DFT results

## initially bare amorphous InGaZnO4, after adsorbing 1.7 HBr per nm², reaction HBr(g) → HBr(surface, split or whole), 1.16 nm² cell
rev-vdW-DF2//r²SCAN+rVV10 results
remark: not checked against measurements; a rebuilt layer, which a real surface needn't reach; one patch of a glass that a learned potential made
mean reaction energy between zero coverage and this coverage: -2.27 eV
mean reaction energy between 0.9 nm⁻² and this coverage: -2.05 eV

## methylated amorphous SiO2 (a model of SiOCH), with 2.8 Si-CH3 and 1.4 OH per nm², reaction OH* + pyrrole → NC4H4* + H2O, 1.45 nm² cell
rev-vdW-DF2//r²SCAN+rVV10 results
remark: r2SCAN+rVV10 missed its lab check on barriers; one patch of a glass that a learned potential made; the slab may have a lower form
reaction barrier from the adsorbed state: 1.95 eV
apparent activation energy relative to the separated reactants: 1.31 eV

## amorphous In-Ga-Zn oxide (In:Ga:Zn = 1:2:1), O atom (bonded to 1 In and 3 Ga; 3.91 Å from the defect) at an O vacancy holding two H (charge 0; as two H on metals; the missing O was bonded to 1 In, 2 Ga and 1 Zn; nearest metals Zn at 1.9 Å, Ga at 2.0 Å, In at 2.2 Å, Ga at 3.0 Å and Ga at 3.2 Å)
DFT-r2SCAN results
remark: not checked against measurements; a learned potential made the glass; includes a lasting rearrangement of the glass; with the core hole its sign may differ
initial-state O 1s core-level binding energy shift relative to the O average in the defect-free film: -0.24 eV
initial-state O 1s core-level binding energy shift relative to the same atom in the defect-free structure: 0.07 eV

## an isolated pair of neutral Ar and Te atoms, lowest electronic state found, head-on collision, by centre-of-mass energy
scalar-relativistic MP2 results
remark: not checked against measurements
classical turning point at 1 eV: 2.575 angstrom
classical turning point at 3 eV: 2.078 angstrom
classical turning point at 10 eV: 1.735 angstrom
classical turning point at 30 eV: 1.454 angstrom
classical turning point at 100 eV: 1.142 angstrom
classical turning point at 300 eV: 0.853 angstrom

## Si(100)-(2×1):F with one F on each dimer atom, etch step (*Si)2(*SiF)Si• + COF2(g) → (*Si)2(*SiF)SiF + COF(g) (the dangling bond taking F from COF2), 1.18 nm² supercell
rev-vdW-DF2//r²SCAN+rVV10 results
remark: not checked against measurements
pre-reaction adsorption energy, negative for a bound state: -0.34 eV
overall reaction energy, separated reactants to separated products: -0.38 eV
E(adsorbed products) − E(separated reactants): -0.65 eV
ΔE<sub>des</sub> of the gaseous product: 0.28 eV

## reaction Ru(Me-amd)* + H* → Ru* + HMe-amd* on Al-terminated RuAl(100), HMe-amd: N,N'-dimethylacetamidine, Me-amd: N,N'-dimethylacetamidinate
optB88-vdW//rev-vdW-DF2 results
remark: this method puts whole depositions too far uphill
energy of reaction with all species adsorbed separately: -0.16 eV

## 4H-SiC (P63mc) doped with antimony to 1.0×10²¹ cm⁻³ (2.08% of the carbon sites), periodic array of neutral dopants, site beside 4 Si (hexagonal), at the undoped r2SCAN lattice, a competing form, moved to the site beside 4 Si (quasi-cubic), site symmetry 3m
DFT-r2SCAN results
remark: not checked against measurements
energy relative to the preferred configuration with 3m site symmetry: 0.07 eV
average Sb nearest-neighbor distance: 2.319 angstrom
shortest Sb nearest-neighbor distance: 2.318 angstrom
max. Sb NN distance: 2.320 angstrom
Sb displacement from the substitutional site: 0.04 angstrom

## HfF<sub>4</sub>(100), reaction Hf* + F* + HCOOH(g) → Hf(HCOO)* + HF(g) at a top Hf atom (originally bonded to 6 F), 1.52 nm² supercell
ωB97M-V//r²SCAN+rVV10 results
remark: not checked against measurements
reaction energy of the ligand's uptake: -0.56 eV

## the product complex of the gas-phase abstraction MoCl5 + SiCl3 → MoCl4 + SiCl4, triplet
r²SCAN-D4//ωB97X-D3(BJ) results
remark: not checked against measurements
enthalpy minus the summed enthalpies of the isolated reactants, all at 298 K: -244.3 kJ/mol

## beta-trisilicon tetranitride in P6<sub>3</sub>/m, #176, iron interstitial defect, charge 0, spin 1, about S6 symmetry, nucleus: N with 3 Si at 1.74 to 1.75 Å, 2.48 Å from the atom with the most spin, mean of 6 alike
DD-PBE0 on HSE06 geometries results
isotropic part of the nitrogen-14 hyperfine tensor: 2.00 MHz
nitrogen-14 anisotropic hyperfine parameter (A∥ − a)/2: 0.71 MHz
e²Qq/h (¹⁴N): -1.74 MHz
N↑ − N↓ in the atom's Voronoi cell: 0.002 electrons

## amorphous indium gallium zinc oxide with an atomic ratio of In:Ga:Zn = 1:4:1, O atom (bonded to 3 Ga and 1 Zn; 2.79 Å from the defect) at interstitial H (charge +1; as a hydroxyl; nearest metals Ga at 2.3 Å, Zn at 2.5 Å, Ga at 2.5 Å, Ga at 2.5 Å and Zn at 2.8 Å)
HSE06 on r²SCAN geometries results
remark: such values missed their lab check; a learned potential made the glass
¹⁷O quadrupole coupling constant (C_Q): 2.76 MHz

## wurtzite AlN with Lu on 25% of the cation sites, stress-free, one quasi-random Al36Lu12N48 cell, uniform polarization reversal through the layered hexagonal structure
r²SCAN+rVV10 results
transition-state volume per cation: 22.33 Å3
transition-state c/a ratio: 1.276
calculated bandgap (at the transition state): 2.24 eV

## amorphous indium gallium zinc oxide with an atomic ratio of In:Ga:Zn = 2:1:2, O atom (bonded to 1 In, 1 Ga and 2 Zn at 1.85 to 2.38 Å), defect-free, melt-quenched sample 1
r²SCAN with semicore states results
remark: such values missed their lab check; a learned potential made the glass
¹⁷O quadrupole coupling constant (C_Q): 2.64 MHz

## Ru (0001), bare, reaction SiMe3(NHSiMe3) → hmds* + H* (by N-H scission; SiMe3(NHSiMe3) = hexamethyldisilazane), surface cell area 1.01 nm²
rev-vdW-DF2//r²SCAN+rVV10 results
remark: not checked against measurements
reaction energy before product desorption, relative to the separated reactants, with the surface annealed: -0.65 eV

## gaseous Si(SH)2⁻, doublet, anion of: bis(sulfanyl)silicon
ωB97X-D3(BJ) results
Hirshfeld charge of the silicon atom: -0.33 e
Hirshfeld partial charge on each hydrosulfide ligand: -0.33 e
Hirshfeld spin population ρ<sub>spin</sub>(Si): 0.79
Hirshfeld spin population on each sulfanyl ligand: 0.11

## gaseous NbMe2, name: dimethylniobium
ωB97M-V without VV10//ωB97X-D3(BJ) results
total dipole moment: 0.92 D

## clean m-HfO<sub>2</sub>(001), etch step CCl4(g) → CCl3 (near the surface, with no covalent bond to it) + Cl (on 2 Hf), where the CCl3 is held as a cation (CCl4 breaking its C-Cl bond), 1.06 nm² supercell
RPBE//r²SCAN+rVV10 results
remark: not checked against measurements; the product is barely a minimum; the surface is metastable, as it has a lower form
reverse reaction barrier: -0.03 eV

## O at the Mo(110)/bcc Ta(110) coincidence interface, 1 solute per 0.63 nm², 9:8 surface unit cell match, twist angle 19.5°, Ta strain 1.1% and 1.1%
RPBE results
remark: not checked against measurements; an idealized interface, with no sites tried inside the Ta; an atom of the conductor has entered the other material
segregation energy at the most stable site, relative to an interstitial site in bulk Mo (negative = favorable segregation): -2.30 eV

## Sc+Ta co-substituted HfO<sub>2</sub> with the tetragonal P42/nmc structure (cation-site fractions: 12.5% Sc, 12.5% Ta), σ = 0, single SQS configuration, Hf<sub>24</sub>Sc<sub>4</sub>Ta<sub>4</sub>O<sub>64</sub>
DFT-HSE06 results
remark: not checked against measurements; the tetragonal cell is distorted, and is tetragonal only on average
calculated bandgap (counting any defect levels): 5.49 eV

## amorphous InGaO_x (In/Ga = 2/1), O atom (bonded to 2 In and 1 Ga; 3.58 Å from the defect) at interstitial H (charge -1; as a hydroxyl; nearest metals Ga at 2.4 Å, In at 2.4 Å, Ga at 2.4 Å, In at 2.7 Å and Ga at 2.7 Å)
DFT-r2SCAN results
remark: not checked against measurements; a learned potential made the glass; the structure isn't a minimum in HSE06; metals trap two of the electrons, and in HSE06 such forms are almost never as stable as charge +1; without the cell's charged background, about 0.2 eV higher per unit of positive charge; with the core hole its sign may differ
initial-state O 1s core-level binding energy shift relative to the O average in the defect-free film: -0.34 eV
initial-state O 1s core-level binding energy shift relative to the same atom in the defect-free structure: -0.85 eV

## CH<sub>3</sub>CH<sub>2</sub>CH<sub>3</sub> adspecies on the Si termination of NbSi<sub>2</sub>(10-12)
detailed balance with unit sticking on optB88-vdW//rev-vdW-DF2 results
remark: the same calculation in rev-vdW-DF2 missed its lab check on binding energies
log10 of the thermal desorption rate constant k<sub>des</sub> in s⁻¹ at 200 °C: 11.3
log10 of the thermal desorption rate constant k<sub>des</sub> in s⁻¹ at 300 °C: 11.9
log10 of the thermal desorption rate constant k<sub>des</sub> in s⁻¹ at 400 °C: 12.2

## dissociation of Al(N(CH<sub>3</sub>)<sub>2</sub>)Br<sub>2</sub>* into Al(N(CH<sub>3</sub>)<sub>2</sub>)Br* and Br* on Al-terminated γ-TiAl(110)
harmonic transition-state theory on RPBE//rev-vdW-DF2 results
log₁₀ of the forward rate constant k<sub>f</sub> (s⁻¹) at 200 °C: 11.1
log₁₀ of the forward rate constant k<sub>f</sub> (s⁻¹) at 300 °C: 11.4
log₁₀ of the forward rate constant k<sub>f</sub> (s⁻¹) at 400 °C: 11.6
log10(k<sub>rev</sub>/s⁻¹) at 300 °C, per site at unit coverages: 10.9
base-10 logarithm of the reactive sticking coefficient at 300 °C: 0.0

## Zn single atom on freestanding graphene with a one-hexagon pore whose 6 edge atoms are singly passivated by F
RPBE on r²SCAN+rVV10 geometries results
remark: not checked against measurements; a trap on the path costs more to leave
penetration barrier through the sheet from the landing site: 4.19 eV

## Ca-doped m-Hf<sub>0.5</sub>Zr<sub>0.5</sub>O<sub>2</sub> (P21/c), 3.12 cat% Ca, with 1.56% compensating O vacancies, epitaxial constraint: polar phase (111), biaxial strain +1%, orientation of lowest energy for this phase, 1 SQS, Zr<sub>16</sub>Hf<sub>15</sub>CaO<sub>63</sub>
r²SCAN+rVV10 results
average Z*<sub>Born</sub>(Ca): 2.59 e
average Z*<sub>Born</sub>(Hf): 5.18 e
average Z*<sub>Born</sub>(Zr): 5.25 e
average Z*<sub>Born</sub>(O): -2.61 e